S migration along the Si¹⁺–O–Si⁴⁺ path at the Si(110)/SiO$_2$ interface (model C, crossing 10, ∠Si–O–Si = 135°) | r²SCAN (CP2K, relaxed) | migration barrier: 0.83 eV
Si hop via Si0–Si2+–O at the (001) Si/SiO$_2$ interface (model B, strain ε = +7.0%, entry 46, d_Si–Si = 2.34 Å, θ_Si–O–Si = 150°) | HSE06 hybrid DFT | formation energy relative to the atom in crystalline Si: 3.09 eV | energy change in the hop: 0.190 eV
Co Σ17(223) GB with interstitial N at site 1 | r²SCAN (our DFT code, lead ang: 30) | specific resistance: 0.915 fΩ m²
Sb-doped a-Ti$_{0.50}$Si$_{0.50}$/Si contact (sample 14, dopant on Si site 1 in plane 4, with 4 Si neighbors) | r²SCAN (VASP, unrelaxed, k points: 4, spin orbit: False) | segregation energy from the bulk: -0.3 eV | shift of the electron barrier: -0.533 eV